First-principles data

Within hybrid DFT (HSE06), RbNa2Sc3S6 [Cm] is found to have a min. optical phonon freq. at Γ (imag. as negative) of 87.88 cm^-1.

MgHg2Cl6 [C2/m] was studied in HSE06+D3(BJ), where its V/N equals 24.1 Å³/atom.